{"compound": "H4LaNO8S2", "space_group": "P2_1/m", "method": "r²SCAN", "density [g/cm³]": 3.26}
{"compound": "BrCl3Mg2", "space_group": "R-3m", "method": "r²SCAN+rVV10", "electron mass (in the ab plane) [m_e]": 0.35, "electron mass (along c) [m_e]": 0.41}
{"compound": "Ni2S3Ti", "space_group": "P2_1/m", "method": "r²SCAN+rVV10", "resistivity times mean free path along worst axis [×10⁻¹⁶ Ω m²]": 319}
{"compound": "BaGaPdSr", "space_group": "R3m", "method": "r²SCAN+rVV10", "plasma frequency [eV]": 3.34, "rms Fermi velocity [×10⁵ m/s]": 4.19, "resistivity times mean free path [×10⁻¹⁶ Ω m²]": 20.1, "lowest plasma frequency [eV]": 2.82, "highest plasma frequency [eV]": 3.57, "resistivity times mean free path along best axis [×10⁻¹⁶ Ω m²]": 18.1}
{"compound": "Cl12Cu3PaRb2", "space_group": "C2/m", "method": "r²SCAN+U+rVV10", "field gradient Vzz (Rb) [×10²¹ V/m²]": 1.52, "field gradient's asymmetry (Rb)": 0.07, "quadrupole coupling size (Rb) [MHz]": 4.89, "highest NQR line (Rb) [MHz]": 2.45}
{"compound": "Ag3SiTe4", "space_group": "Pmn2_1", "method": "r²SCAN+rVV10", "states at Fermi level with spin-orbit coupling [per eV per atom]": 0.43}
{"compound": "Ba2AgN", "space_group": "Cmcm", "method": "r²SCAN+rVV10", "interband ε2 (3 eV)": 5.6, "interband ε2 (5 eV)": 3.2}
{"compound": "Cu2LaZn10", "space_group": "Fmmm", "method": "r²SCAN", "resistivity times mean free path along worst axis [×10⁻¹⁶ Ω m²]": 17.9}
{"compound": "La4In5", "space_group": "P63/mcm", "method": "r²SCAN", "width of hyperbolic range [eV]": 0.00, "mean interband ε2 from 800 to 2500 nm": 50}
{"compound": "MgHfNi2", "space_group": "Fm-3m", "method": "r²SCAN", "absorption of a small sphere in water (400 to 700 nm) [μm²/μm³]": 18, "absorption of a small sphere in water (700 to 1350 nm) [μm²/μm³]": 10}
{"compound": "Br6HfSr", "space_group": "C2/m", "method": "r²SCAN+SOC", "r2SCAN gap with the coupling [eV]": 3.25}
{"compound": "CaPd2Al4", "space_group": "P42/mnm", "method": "r²SCAN", "absorption of a small sphere in water (400 to 700 nm) [μm²/μm³]": 17, "absorption of a small sphere in water (700 to 1350 nm) [μm²/μm³]": 4.0}
{"compound": "AgBa3Cu", "space_group": "C2/m", "method": "r²SCAN+rVV10", "plasma frequency [eV]": 1.89, "rms Fermi velocity [×10⁵ m/s]": 2.71, "resistivity times mean free path [×10⁻¹⁶ Ω m²]": 40.6, "lowest plasma frequency [eV]": 1.50, "highest plasma frequency [eV]": 2.16, "resistivity times mean free path along best axis [×10⁻¹⁶ Ω m²]": 32.5}
{"compound": "Au2Cs3NaP2", "space_group": "Pm", "method": "r²SCAN+rVV10", "electron density of states mass [m_e]": 0.54, "effective density of conduction states at 300 K [per cm³]": 1e+19, "distance to the next conduction band [eV]": 0.54, "hole mass [m_e]": 2.6, "hole density of states mass [m_e]": 5.4, "effective density of valence states at 300 K [per cm³]": 3.2e+20}
{"compound": "Hf3Zr2In3", "space_group": "Pmmm", "method": "r²SCAN", "unscreened plasma energy of free electrons [eV]": 3.26, "least unscreened plasma energy over polarisations [eV]": 2.50, "lowest plasmon [eV]": 14.50, "plasmonic quality −ε1/ε2 at 633 nm": 0.04, "sunlight absorbed by an opaque piece [%]": 43, "daylight through a 10 nm film [%]": 27}
{"compound": "M-HoO4Ta", "method": "r²SCAN", "bulk modulus [GPa]": 171}
{"compound": "Cu6GeIn", "space_group": "P-6m2", "method": "r²SCAN", "unscreened plasma energy of free electrons [eV]": 7.40, "least unscreened plasma energy over polarisations [eV]": 7.23, "lowest plasmon [eV]": 13.92, "plasmonic quality −ε1/ε2 at 633 nm": 0.93, "sunlight absorbed by an opaque piece [%]": 25, "daylight through a 10 nm film [%]": 30}
{"compound": "Cu2In2Pd2TiZr", "space_group": "P-4m2", "method": "r²SCAN", "bulk modulus [GPa]": 143}
{"compound": "F5KSn", "space_group": "C2/c", "method": "r²SCAN", "mean Bader basin volume (K) [Å³]": 20.1, "mean Bader basin volume (Sn) [Å³]": 9.4, "mean Bader basin volume (F) [Å³]": 17.5}
{"compound": "AuY2Zn3", "space_group": "Fmmm", "method": "r²SCAN", "reflectance (450 nm) [%]": 37, "reflectance (550 nm) [%]": 61, "reflectance (633 nm) [%]": 66, "reflectance (650 nm) [%]": 66}
{"compound": "CsTe4Y", "space_group": "P4/nbm", "method": "r²SCAN+rVV10", "energy above hull [meV/atom]": 0.0, "cohesive energy [eV/atom]": 3.66, "density [g/cm³]": 5.50, "formation energy with spin-orbit coupling [eV/atom]": -1.126}
{"compound": "Co2SnGe", "space_group": "P21/c", "method": "r²SCAN", "bulk modulus [GPa]": 145}
{"compound": "AgBa8Bi5", "space_group": "I-4", "method": "HSE", "theoretical band gap [eV]": 1.12}
{"compound": "GaIr2Y3", "space_group": "P4/mmm", "method": "r²SCAN", "theoretical band gap with spin-orbit coupling [eV]": 0.00}